Computed values

Task: estimate the SOGGA result for KNa₂Pb₂Cl₈ (space group #2).
Answer: theoretical Eg 0.00 eV

Q: What does PBEsol give for CoZn6Pd (space group P4/mmm) (at 20 GPa)?
A: The theoretical Eg is 0.00 eV.

Task: estimate the DD-RSH-CAM result for Rb2InGaAs2O (space group Cm) (at 3 GPa).
Answer: theoretical Eg 2.15 eV

Task: estimate the r2SCAN result for ordered MgSe₀.₂₅S₀.₂₅Te₀.₅ (space group #39).
Answer: theoretical Eg 2.81 eV

Experiment gives unstrained ZrS3 (monoclinic, P21/m) an optical gap of 2.17 eV (single crystal, optical transmission).
Q: What does HSE06+D3 give for zirconium trisulfide (ZrS₃) (space group #11) (uniaxial [001] strain of -2.25%)?
A: The theoretical Eg is 1.99 eV.

Q: What does WC give for CaCrRh₂ (space group #123)?
A: The theoretical Eg is 0.00 eV.

Task: estimate the HSE12s result for AgLi2AcBi2 (space group P-3m1).
Answer: theoretical Eg 0.48 eV

Q: What does HSE06+D3(BJ) give for C₇H₅NS₅ (space group #2) (-1.5% axial strain along [100] at fixed cross-section)?
A: The theoretical Eg is 1.69 eV.